crystal, symmetry, system, theory, result, expt.
SnSi2O6, C2, +1.2% biaxial strain in the (010) plane, DFT (PBE), lattice parameter along the a axis 9.468 angstrom; b 4.945 angstrom; unit-cell parameter c 5.831 angstrom; density ρ 3.295 g cm⁻³; mean nearest-neighbour distance 1.677 angstrom; shortest Si–neighbor distance in the first coordination shell 1.640 angstrom, -
ordered GaTe0.5Se0.5, P-6m2, at 4 GPa, PBE+D3(BJ), lattice parameter along the a axis 3.844 angstrom; unit-cell parameter c 15.30 angstrom; density ρ 5.870 g cm⁻³; mean nearest-neighbour distance 2.468 angstrom; shortest Ga–neighbor distance in the first coordination shell 2.384 angstrom; maximum distance from Ga to its first-shell neighbors 2.602 angstrom, -
TiTaNbRu3, Amm2, -, DFT (r2SCAN), lattice parameter along the a axis 3.063 angstrom; b 4.421 angstrom; unit-cell parameter c 13.59 angstrom; density ρ 11.28 g cm⁻³; mean nearest-neighbour distance 2.654 angstrom; shortest Ti–neighbor distance in the first coordination shell 2.613 angstrom, -
La-123 (La-123), -, -, DFT (r2SCAN), lattice parameter along the a axis 3.881 angstrom; b 3.926 angstrom; unit-cell parameter c 11.76 angstrom; density ρ 6.638 g cm⁻³; mean nearest-neighbour distance 2.105 angstrom; shortest La–neighbor distance in the first coordination shell 2.499 angstrom, "a = 3.923, c = 11.782 Å (La-123 structure, X-ray diffraction, on the paper's own axes)"
Hf2Ti3CN4, R3m, -, DFT (PBE), lattice parameter along the a axis 3.117 angstrom; unit-cell parameter c 37.83 angstrom; density ρ 8.896 g cm⁻³; mean nearest-neighbour distance 2.182 angstrom; shortest C–neighbor distance in the first coordination shell 2.168 angstrom; maximum distance from C to its first-shell neighbors 2.233 angstrom, -
CoPd, P3m1, -, DFT (PBEsol), lattice parameter along the a axis 2.645 angstrom; unit-cell parameter c 16.79 angstrom; density ρ 10.80 g cm⁻³; mean nearest-neighbour distance 2.538 angstrom; shortest Pd–neighbor distance in the first coordination shell 2.575 angstrom; maximum distance from Pd to its first-shell neighbors 2.817 angstrom, -
Au2O3I, R-3m, -, DFT (PBEsol), lattice parameter along the a axis 6.719 angstrom; unit-cell parameter c 15.60 angstrom; density ρ 9.291 g cm⁻³; mean nearest-neighbour distance 2.201 angstrom, -
ordered In0.25Ga0.25Al0.5As0.75Sb0.25, P2_1, at 6 GPa, DFT (PBEsol), lattice parameter along the a axis 5.735 angstrom; b 5.724 angstrom; unit-cell parameter c 11.46 angstrom; density ρ 5.164 g cm⁻³; mean nearest-neighbour distance 2.438 angstrom; shortest Al–neighbor distance in the first coordination shell 2.390 angstrom, -